formula & symmetry & case & functional & average nearest-neighbor distance [Å] & min. Al–1NN distance [Å] & longest center-to-vertex distance in the Al coordination polyhedron [Å] \\
\hline
monoclinic Cu$_3$Al$_5$ & Pm & (001)-plane biaxial strain: -3.6%, cell clamped out of plane & PBE & 2.565 & 2.543 & 2.914 \\